BaAgIrF₆ in P312 by DFT-r2SCAN => main component V_zz of the EFG tensor at F 13.5 ×10²¹ V/m², (V_xx − V_yy)/V_zz at the F site 0.31
Sc₈Al₂Sn in C2/m by DFT-r2SCAN => main component V_zz of the EFG tensor at Al 0.43 ×10²¹ V/m², (V_xx − V_yy)/V_zz at the Al site 0.37, magnitude of C_Q(Al) 1.51 MHz, highest ν_NQR(Al) 0.441 MHz, main component V_zz of the EFG tensor at Sn -4.05 ×10²¹ V/m², (V_xx − V_yy)/V_zz at the Sn site 0.12
VCoB₂ in Pnma by DFT-r2SCAN => main component V_zz of the EFG tensor at V 2.12 ×10²¹ V/m², (V_xx − V_yy)/V_zz at the V site 0.25, magnitude of C_Q(V) 2.66 MHz, highest ν_NQR(V) 0.567 MHz, main component V_zz of the EFG tensor at Co 2.02 ×10²¹ V/m², (V_xx − V_yy)/V_zz at the Co site 0.17
Sr₃Ni₆Sb₄As₂ in Immm by DFT-r2SCAN => main component V_zz of the EFG tensor at Sb 22.7 ×10²¹ V/m², (V_xx − V_yy)/V_zz at the Sb site 0.15, magnitude of C_Q(Sb) 298 MHz, highest ν_NQR(Sb) 89.0 MHz, main component V_zz of the EFG tensor at As 12.7 ×10²¹ V/m², (V_xx − V_yy)/V_zz at the As site 0.41
TlCaZnBr5 in C2/c by r2SCAN+rVV10 => main component V_zz of the EFG tensor at Zn -1.33 ×10²¹ V/m², (V_xx − V_yy)/V_zz at the Zn site 0.31, magnitude of C_Q(Zn) 3.92 MHz, highest ν_NQR(Zn) 1.16 MHz
ScMnRu₂ in P4/mmm by DFT-r2SCAN => main component V_zz of the EFG tensor at Sc 0.43 ×10²¹ V/m², (V_xx − V_yy)/V_zz at the Sc site 0.00, magnitude of C_Q(Sc) 2.28 MHz, highest ν_NQR(Sc) 0.488 MHz, main component V_zz of the EFG tensor at Mn -0.12 ×10²¹ V/m², (V_xx − V_yy)/V_zz at the Mn site 0.00
NaCoIO₆ in P312 by DFT-r2SCAN => main component V_zz of the EFG tensor at O -13.5 ×10²¹ V/m², (V_xx − V_yy)/V_zz at the O site 0.86, magnitude of C_Q(O) 8.33 MHz, highest ν_NQR(O) 2.25 MHz
Ca₂IrAg in P4/mmm by DFT-r2SCAN => main component V_zz of the EFG tensor at Ca -0.28 ×10²¹ V/m², (V_xx − V_yy)/V_zz at the Ca site 0.00, magnitude of C_Q(Ca) 0.280 MHz, highest ν_NQR(Ca) 0.060 MHz, main component V_zz of the EFG tensor at Ag 1.25 ×10²¹ V/m², (V_xx − V_yy)/V_zz at the Ag site 0.00
Ta₂WS₆ in C2/m by r2SCAN+rVV10 => main component V_zz of the EFG tensor at Ta -13.8 ×10²¹ V/m², (V_xx − V_yy)/V_zz at the Ta site 0.26, magnitude of C_Q(Ta) 1058 MHz, highest ν_NQR(Ta) 225 MHz, main component V_zz of the EFG tensor at W -19.7 ×10²¹ V/m², (V_xx − V_yy)/V_zz at the W site 0.39
Sr₅Ge₂Bi in I4/mcm by DFT-r2SCAN => main component V_zz of the EFG tensor at Ge 14.6 ×10²¹ V/m², (V_xx − V_yy)/V_zz at the Ge site 0.13, magnitude of C_Q(Ge) 69.2 MHz, highest ν_NQR(Ge) 11.5 MHz, main component V_zz of the EFG tensor at Bi 11.3 ×10²¹ V/m², (V_xx − V_yy)/V_zz at the Bi site 0.00
CeMn2I8 in C2/m by r2SCAN+U+rVV10 => main component V_zz of the EFG tensor at Mn -1.34 ×10²¹ V/m², (V_xx − V_yy)/V_zz at the Mn site 0.42, magnitude of C_Q(Mn) 10.7 MHz, highest ν_NQR(Mn) 3.10 MHz
FrTaF₆ in R3̄ by DFT-r2SCAN => main component V_zz of the EFG tensor at F 3.85 ×10²¹ V/m², (V_xx − V_yy)/V_zz at the F site 0.20